DFT results

## MgMnTeO6 (P-31c), at 600 K
r2SCAN+U results
frequency below which heat is carried in 100 nm grains (50%): 113 cm-1
frequency below which heat is carried in 100 nm grains (90%): 276 cm-1

## BaNd$_{2}$CoS$_{5}$ (I4/mcm), for T = 600 K
DFT-r2SCAN results
frequency below which heat is carried in 100 nm grains (50%): 46 cm-1
frequency below which heat is carried in 100 nm grains (90%): 151 cm-1

## WMo$_{2}$O$_{6}$ (P4$_{2}$/mnm), for T = 300 K
r2SCAN+U results
frequency below which heat is carried in 100 nm grains (50%): 103 cm-1
frequency below which heat is carried in 100 nm grains (90%): 242 cm-1

## CaPdIrO6 (P-31c), at 300 K
DFT-r2SCAN results
frequency below which heat is carried in 100 nm grains (50%): 95 cm-1
frequency below which heat is carried in 100 nm grains (90%): 177 cm-1

## Ca$_{2}$Ga$_{2}$O$_{2}$Se$_{3}$ (P-3m1), for T = 300 K
r2SCAN+rVV10 results
frequency below which heat is carried in 100 nm grains (50%): 75 cm-1
frequency below which heat is carried in 100 nm grains (90%): 177 cm-1

## zinc blende MnTe, for T = 300 K
r2SCAN+rVV10 results
frequency below which heat is carried in 100 nm grains (50%): 39 cm-1
frequency below which heat is carried in 100 nm grains (90%): 84 cm-1

## ErZnAsO (P4/nmm), for T = 300 K
DFT-r2SCAN results
frequency below which heat is carried in 100 nm grains (50%): 77 cm-1
frequency below which heat is carried in 100 nm grains (90%): 410 cm-1

## rhombohedral ScF$_{3}$ (R-3c), for T = 300 K
DFT-r2SCAN results
frequency below which heat is carried in 100 nm grains (50%): 177 cm-1
frequency below which heat is carried in 100 nm grains (90%): 377 cm-1

## RbVBr3 (P63cm), at 300 K
r2SCAN+U+rVV10 results
frequency below which heat is carried in 100 nm grains (50%): 78 cm-1
frequency below which heat is carried in 100 nm grains (90%): 228 cm-1

## Lu6WO12 (R-3), at 600 K
DFT-r2SCAN results
frequency below which heat is carried in 100 nm grains (50%): 57 cm-1
frequency below which heat is carried in 100 nm grains (90%): 326 cm-1

## Al$_{2}$TeSe$_{4}$ (I4/m), for T = 600 K
r2SCAN+rVV10 results
frequency below which heat is carried in 100 nm grains (50%): 51 cm-1
frequency below which heat is carried in 100 nm grains (90%): 153 cm-1

## DyWO$_{4}$Cl (C2/m), for T = 300 K
DFT-r2SCAN results
frequency below which heat is carried in 100 nm grains (50%): 48 cm-1
frequency below which heat is carried in 100 nm grains (90%): 240 cm-1

## BaCrTeO$_{6}$ (C2), for T = 300 K
DFT-r2SCAN results
frequency below which heat is carried in 100 nm grains (50%): 65 cm-1
frequency below which heat is carried in 100 nm grains (90%): 233 cm-1

## Sr$_{2}$Sn (Pnma), for T = 300 K
DFT-r2SCAN results
frequency below which heat is carried in 100 nm grains (50%): 41 cm-1
frequency below which heat is carried in 100 nm grains (90%): 94 cm-1

## RbI$_{3}$ (Pnma), for T = 300 K
r2SCAN+rVV10 results
frequency below which heat is carried in 100 nm grains (50%): 21 cm-1
frequency below which heat is carried in 100 nm grains (90%): 54 cm-1

## CaRuO4 (Pbcn), at 300 K
DFT-r2SCAN results
frequency below which heat is carried in 100 nm grains (50%): 70 cm-1
frequency below which heat is carried in 100 nm grains (90%): 224 cm-1

## CuIn2PSe2 (I-4m2), at 300 K
r2SCAN+rVV10 results
frequency below which heat is carried in 100 nm grains (50%): 50 cm-1
frequency below which heat is carried in 100 nm grains (90%): 98 cm-1

## Sn$_{5}$O$_{2}$(PO$_{4}$)$_{2}$ (P-1), for T = 300 K
DFT-r2SCAN results
frequency below which heat is carried in 100 nm grains (50%): 29 cm-1
frequency below which heat is carried in 100 nm grains (90%): 190 cm-1

## Ba3SrF8 (I4/mmm), at 300 K
DFT-r2SCAN results
frequency below which heat is carried in 100 nm grains (50%): 60 cm-1
frequency below which heat is carried in 100 nm grains (90%): 181 cm-1

## Nd$_{2}$MoO$_{4}$(SeO$_{3}$)$_{2}$ (P-1), for T = 300 K
DFT-r2SCAN results
frequency below which heat is carried in 100 nm grains (50%): 53 cm-1
frequency below which heat is carried in 100 nm grains (90%): 166 cm-1

## Sr$_{2}$H$_{3}$I (P-3m1), for T = 300 K
DFT-r2SCAN results
frequency below which heat is carried in 100 nm grains (50%): 61 cm-1
frequency below which heat is carried in 100 nm grains (90%): 119 cm-1

## SrVO(PO4) (C2/c), at 600 K
r2SCAN+U results
frequency below which heat is carried in 100 nm grains (50%): 112 cm-1
frequency below which heat is carried in 100 nm grains (90%): 625 cm-1

## Na6(SO4)2ClF (Fm-3m), at 300 K
DFT-r2SCAN results
frequency below which heat is carried in 100 nm grains (50%): 76 cm-1
frequency below which heat is carried in 100 nm grains (90%): 170 cm-1

## ScSbSe3 (P21/m), at 300 K
r2SCAN+rVV10 results
frequency below which heat is carried in 100 nm grains (50%): 45 cm-1
frequency below which heat is carried in 100 nm grains (90%): 115 cm-1

## TeO3 (C2/m), at 300 K
r2SCAN+rVV10 results
frequency below which heat is carried in 100 nm grains (50%): 97 cm-1
frequency below which heat is carried in 100 nm grains (90%): 282 cm-1

## MgCrSe2 (P4/mmm), at 600 K
DFT-r2SCAN results
frequency below which heat is carried in 100 nm grains (50%): 83 cm-1
frequency below which heat is carried in 100 nm grains (90%): 135 cm-1

## MgCu2SiTe3S (Cm), at 600 K
r2SCAN+rVV10 results
frequency below which heat is carried in 100 nm grains (50%): 38 cm-1
frequency below which heat is carried in 100 nm grains (90%): 84 cm-1

## InAlMoO$_{6}$ (P4$_{2}$nm), for T = 300 K
DFT-r2SCAN results
frequency below which heat is carried in 100 nm grains (50%): 102 cm-1
frequency below which heat is carried in 100 nm grains (90%): 242 cm-1

## Sc$_{3}$AsTe$_{3}$ (P2$_{1}$/m), for T = 300 K
r2SCAN+rVV10 results
frequency below which heat is carried in 100 nm grains (50%): 59 cm-1
frequency below which heat is carried in 100 nm grains (90%): 136 cm-1

## MgAl$_{2}$Te$_{2}$Se$_{2}$ (P1), for T = 300 K
r2SCAN+rVV10 results
frequency below which heat is carried in 100 nm grains (50%): 47 cm-1
frequency below which heat is carried in 100 nm grains (90%): 100 cm-1

## SmNbO4 (C2/c), at 300 K
DFT-r2SCAN results
frequency below which heat is carried in 100 nm grains (50%): 87 cm-1
frequency below which heat is carried in 100 nm grains (90%): 365 cm-1

## InSeS (P2$_{1}$/c), for T = 600 K
r2SCAN+rVV10 results
frequency below which heat is carried in 100 nm grains (50%): 38 cm-1
frequency below which heat is carried in 100 nm grains (90%): 98 cm-1